crystal & symmetry & case & theory & remark & formation energy [eV per atom] \\
\hline
RaSnF6 & R-3 & - & DFT (PBEsol) & - & -3.1 \\
MgCdHgS$_{3}$ & C222$_{1}$ & - & rMS-RPBEl & - & -0.7 \\
Nb4Ni3 & P6/mmm & - & HSE06 hybrid DFT & - & -0.1 \\
CoAg4Al3 & R3m & spins ferromagnetic & N12 & doubtful: it includes the strain energy of another functional's geometry & -0.1 \\
ordered Ba$_{0.5}$Sr$_{0.5}$AlF$_{5}$ & C2 & - & PET-MAD-S 1.6 (machine-learned potential) & - & -4.0 \\
MoCu & R-3m & - & SCAN & doubtful: it includes the strain energy of another functional's geometry & 0.4 \\
CaNi4In2Sn & R-3m & - & DFT (PBEsol) & - & -0.1 \\
CrBiS$_{2}$ & R-3m & - & r2SCAN+rVV10 & doubtful: it includes the strain energy of another functional's geometry & -0.8 \\
Nb$_{3}$VPt$_{8}$ & Immm & - & SevenNet-l3i5 (machine-learned potential) & - & -0.6 \\
Cu$_{2}$Se$_{3}$ & R-3m & - & r2SCAN+D3(BJ) & - & 0.0 \\
IrNi$_{7}$ & Fm-3m & - & RPA@PBEsol & doubtful: it includes the strain energy of another functional's geometry & 0.0 \\
NbPt$_{8}$ & I4/mmm & - & MACE-MPA-0 (machine-learned potential) & - & -0.4 \\
ordered TaSi$_{0.5}$Ge$_{0.5}$ & Pmmm & - & DFT (PBEsol) & - & -0.2 \\
CaSc$_{2}$Pt$_{3}$ & P4/mmm & - & PET-OMat-S (machine-learned potential) & - & -1.1 \\
Ta$_{3}$SnC$_{4}$ & Pm & - & DFT (PBEsol) & - & 0.5 \\
MgLaNi2Al2 & P-3m1 & - & MACE-MPA-0 (machine-learned potential) & - & -0.4 \\
SrAuAl2Ge & I4mm & - & r2SCAN meta-GGA & - & -0.6 \\
CuRuAl$_{12}$ & R-3 & - & MACE-MPA-0 (machine-learned potential) & - & -0.1 \\
Zr4GaCdC2 & P-6m2 & - & r2SCAN meta-GGA & - & -0.8 \\
CsMnBiCl$_{6}$ & P312 & - & DFT (PBEsol) & - & -1.3 \\
Ag$_{2}$YAsO$_{4}$ & P2/m & - & SCAN+rVV10 & doubtful: it includes the strain energy of another functional's geometry & -1.5 \\
Pd2AuBi4 & R-3m & - & DFT (PBEsol) & - & -0.2 \\
CaRuFeP2 & I-4m2 & - & r2SCAN meta-GGA & - & -0.8 \\
Rh$_{2}$Pt$_{3}$ & R-3m & - & PET-OMat-S (machine-learned potential) & - & 0.0 \\